When a C vacancy near the interface of SiO2 on the polar faces of 4H-SiC (model 3) (6.4 Å into the 4H-SiC from interface 1, the Si face, (0001), of 4H-SiC against SiO2, at a site bonded to 4 Si) is calculated with HSE06 hybrid DFT (remark: one site in one model; this method missed its lab check), the vertical level above valence band of 4H-SiC (charge +2 to +1) is 2.06 eV, the relaxation energy after the vertical transition (charge +2 to +1) is 0.53 eV, the vertical level above valence band of 4H-SiC (charge +1 to +2) is 0.87 eV, the relaxation energy after the vertical transition (charge +1 to +2) is 0.66 eV and the mass-weighted displacement ΔQ between the charge states (+2/+1) is 2.1 amu^½ Å.